Simulation summary

Task: estimate the DFT (r2SCAN) result for interstitial H in amorphous InGaZnO4 of low density (5.24 g/cm³) (charge +1, as a hydroxyl whose O is bonded to In at 2.11 Å, In at 2.14 Å, with the next O 1.83 Å from H) (remark: a learned potential made the glass; this method's wavenumbers just missed their lab check).
Answer: harmonic O–H bond-stretching wavenumber 3426 cm⁻¹, d(O–H) 0.980 Å and Bader charge of the hydrogen atom 0.62 e